| compound | case | method | remark | Fermi level above the conduction band edge (undoped host with as many electrons in jellium) [eV] |
|---|---|---|---|---|
| hydrogen-doped P6₃mc ZnO with 1.39% substitution on the oxygen sublattice (5.9×10²⁰ dopant atoms/cm³) | periodically repeated neutral dopants, lattice constants fixed at the undoped r2SCAN values, no SOC | r²SCAN | not checked against measurements | 0.872 |
| cubic In2O3 (space group Ia-3) in which Zr replaces 1.56% of the In atoms (4.8×10²⁰ cm⁻³) | uncharged dopants in a regular array, each next to 6 oxygen atoms, r2SCAN lattice as before doping, point symmetry 2 at the dopant, SOC ignored | LAK on r²SCAN geometries | not checked against measurements; another form is close in energy, and other methods may prefer it | 0.814 |